1. Ca2 Pt3 Si4 Ta1 (P-4m2, tetragonal), neutral vacant Si site (Va_Si) (site 2 of 3), simulation box of 40 atoms: r2SCAN+rVV10+SOC density of states within about 0.4 eV of the Fermi level 0.427 states/eV per atom
2. Ti3Mo3Ge2Si (P31m), neutral Ti-on-Ge antisite, 27-atom cell: HSE06 density of states within about 0.4 eV of the Fermi level 0.550 states/eV per atom
3. paramelaconite (Cu4O3), substitutional P on the Cu site (P_Cu) (4-fold site), 1/16 substitution: PBEsol density of states within about 0.4 eV of the Fermi level 0.418 states/eV per atom, spin polarisation near the Fermi level -2.15 %, net spin moment of the cell 0.243 μB, largest spin moment on one atom 0.326 μB
4. Al2 C2 Nb3 W1 (P3m1, trigonal), substitutional B on the C site (B_C) (next to 6 Nb), 1/8 substitution: r2SCAN+SOC density of states within about 0.4 eV of the Fermi level 0.350 states/eV per atom